Simulation summary

1. MoTi₃C₃ [Cmcm, #63], element: O: the filling of voids (a learned potential's choice of filling) O atoms taken up per formula unit 1